Calculations on the (010) surface of Ag2TeSeS2 (Cc) (ending in S over Ag, from the bulk band edges) with hybrid DFT (HSE06) yield an EA of 4.14 eV. With r2SCAN+rVV10, we obtain for the (0001) face of WMoS4 (P-6m2, #187) (outermost layer S, subsurface W, from the bulk band edges) an EA of 4.37 eV.